DFT results

MoO(acac)(ads) → MoO(ads) + acac(ads) on Mo(110), acac: acetylacetonate by harmonic transition-state theory on r²SCAN+rVV10//rev-vdW-DF2 (remark: the same calculation in rev-vdW-DF2 missed its lab check on barriers; the barrier may be far too high, as the path may not begin at the reactant's lowest pose) -> log10 of the rate constant of the forward reaction in s⁻¹ at 200 °C 1.8, log10 of the rate constant of the forward reaction in s⁻¹ at 300 °C 3.7, log10 of the rate constant of the forward reaction in s⁻¹ at 400 °C 5.1, lg(k_rev/s⁻¹) at 300 °C, site-normalised, unit coverages 8.4